First-principles data

According to r2SCAN+SOC, an arsenic dopant on a nitrogen site (6-fold site) in LaN2OTa (space group Fmm2) (1 in 16) (remark: doubtful: it includes the strain energy of another functional's geometry) has a substitution energy of 3.8 eV.
According to PET-OMat-S (machine-learned potential), In5P3S3 (space group Pmm2) has a Hill shear modulus of 18.28 GPa, an E_VRH of 46.63 GPa, a largest normal-mode wavenumber at the simulation cell's Brillouin-zone center of 351.2 cm-1, an isotropic Poisson ratio (VRH) of 0.276, a longitudinal wave velocity of the polycrystalline aggregate of 3.763 km/s and an aggregate shear-wave velocity VS of 2.095 km/s.
At the r²SCAN level, neutral nickel on the yttrium site in IrNi3Y2 (space group R-3m) (24-atom cell, from the pure elements) shows a defect formation enthalpy ΔHf of 1.5 eV.
At the r²SCAN level, a neutral oxygen vacancy (site 1 of 4) in NaNbO3 (phase Q) (40-atom cell) (remark: doubtful) shows a M_tot per cell of 0.221 μ_B and a maximum local spin moment of 0.021 μ_B.
At the r2SCAN+SOC level, Zr substituting for Sc in Sc2NbSi2 (space group P4/mbm) (1 in 12) shows an average DOS within approximately ±0.4 eV of the Fermi level of 0.731 states/eV per atom.
According to PET-OMat-S (machine-learned potential), Na3Sr3Sb2Bi (space group P-62m) (remark: without LO-TO splitting) has a highest-frequency Γ mode without LO–TO splitting of 186 cm-1.
At the HSE level, ordered Cd0.5Zn0.5S(110) surface (space group Pmc2_1) (6.8 Å film) shows an electron affinity (EA) of 3.6 eV.
According to HSE, neutral copper on the scandium site in CuNi4Sc (space group F-43m) (24-atom cell) has an average DOS within approximately ±0.4 eV of the Fermi level of 0.618 states/eV per atom.
At the HSEsol level, Ir2MgNb2(100) surface (space group P4/mbm) (7.6 Å film) shows a work function φ of 4.2 eV.
At the r2SCAN+SOC level, La2Mg(110) surface (space group P4/mmm) (5.3 Å film) (remark: doubtful: it includes the strain energy of another functional's geometry) shows a surface energy of 0.8 J/m².
At the HSE level, Au5In2Sb2(11-20) surface (space group P-3m1) (8.2 Å film) shows a calculated band gap of 0.0 eV.
According to GGA-PBEsol, BaO8Ru2 (space group C2/m) has a volume per atom of 16 Å³/atom.
According to HSE, MnRu7Si4 (space group Cc) (far pair) has an average DOS within approximately ±0.4 eV of the Fermi level of 0.403 states/eV per atom, a spin polarisation in the vicinity of the Fermi level of 3.61 %, a M_tot per cell of 7.105 μ_B and a maximum local spin moment of 3.771 μ_B.
According to HSE, BaYCo4P4 (space group P4/mmm) (remark: doubtful: it includes the strain energy of another functional's geometry) has a heat of formation of -0.8 eV per atom.
According to r²SCAN, a tin dopant on an aluminum site (4-fold site) in Ag2Al2Sr (space group Cmme) (1 in 12) has a substitution energy of -0.2 eV.
At the r2SCAN+SOC level, a neutral Al-on-Ba antisite (14-fold site) in Ba4SrGaAl5 (space group P-6m2) (44-atom cell, from the pure elements) (remark: doubtful: it includes the strain energy of another functional's geometry) shows a defect formation enthalpy ΔHf of 1.3 eV.